Calculated properties

C49-TiSi2 on ZnS(001) by r2SCAN => interface energy -0.25 J/m²
tetragonal AlInAs2(100) [zincblende (110)]/tetragonal InGaP2(100) [zincblende (110)] heterojunction by HSE06 (remark: not checked against measurements) => valence offset (film less substrate) 0.31 eV, conduction offset (film less substrate) -0.07 eV
wurtzite-stannite Cu2CdSiSe4(110) covered by monoclinic MoTe2(001) by r2SCAN+rVV10 (remark: this method failed a lab check: work of separation) => work of separation 0.27 J/m²
junction between β-Ga1.5Al0.5O3 and β-AlGaO3, pseudomorphic on β-Ga2O3(010) by a dielectric-dependent hybrid + SOC => electron barrier from the first layer into the second 0.598 eV, calculated first layer's gap 5.440 eV, calculated second layer's gap 6.116 eV